{"formula": "Cd₃LiRbO₄(0 1 0) slab", "sg": "Cm", "case": "3.7 Å film", "xc": "DFT-PBEsol", "electron affinity (EA) [eV]": 2.15}
{"formula": "HfFeMnSi₂", "sg": "I4̄m2", "xc": "HLE17", "density of electronic states g(E) within roughly 0.2 eV on either side of the Fermi level [states/eV per atom]": 0.389, "spin polarisation of the electronic states near the Fermi level [%]": 11.81, "largest atomic spin magnetic moment [μ_B]": 3.122}
{"formula": "CdO", "sg": "P63mc", "case": "neutral O vacancy (site 1 of 2), 32-atom cell", "observed": "undoped CdO (Fm-3m): optical gap 2.1 eV (mostly optical data, may exceed electronic gap)", "xc": "DFT (r2SCAN)", "theoretical largest gap near E_F [eV]": 0.545, "theoretical energy gap between occupied and unoccupied states [eV]": 0.545}
{"formula": "VLuO₃ perovskite(1 0 0) slab", "case": "11.1 Å film", "xc": "DFT (r2SCAN)", "total magnetic moment per atom [μB/atom]": 0.40}
{"formula": "Cd3Hg4Te7", "sg": "Cm", "case": "In substituting for Hg (site 1 of 4), 1 in 8", "xc": "DFT (r2SCAN)", "theoretical energy gap between occupied and unoccupied states [eV]": 0.000}
{"formula": "CdBr2", "sg": "R-3m", "case": "sheet, 3 layers", "xc": "optB86b-vdW", "VBM depth below vacuum [eV]": 7.37}
{"formula": "Cu₂Ti₃(1 1 0) slab", "sg": "I4/mmm", "case": "6.5 Å film", "xc": "DFT-PBEsol", "density of electronic states g(E) within roughly 0.2 eV on either side of the Fermi level [states/eV per atom]": 1.072}
{"formula": "AlGa₂In₂Sb₅(1 0 0) slab", "sg": "I4̄m2", "case": "4.4 Å film", "xc": "DFT (r2SCAN)", "surface energy σ [J/m2]": 0.43}
{"formula": "Sc₆Te₅", "sg": "C2/m", "xc": "hybrid DFT (HSE06)", "mean atomic volume [Å³/atom]": 25.5}
{"formula": "PbSr₂Ba₂GeS₈", "sg": "Pm", "xc": "M11", "strong-absorption onset (α = 10 μm⁻¹) [eV]": 6.835, "reflectance at 589 nm [%]": 9.437, "RI at 589 nm": 1.887, "589 nm extinction coefficient": 0.000, "RI at 193 nm": 2.224, "193 nm extinction coefficient": 0.000}
{"formula": "ordered W₀.₅Mo₀.₅Te₂", "sg": "Pmn2₁", "xc": "rev-vdW-DF2", "ΔH_f [eV atom⁻¹]": -0.16}
{"formula": "TeSe", "sg": "P2₁2₁2₁", "xc": "hybrid DFT (HSE06)", "remark": "doubtful", "density of electronic states g(E) within roughly 0.4 eV on either side of the Fermi level [states/eV per atom]": 0.332}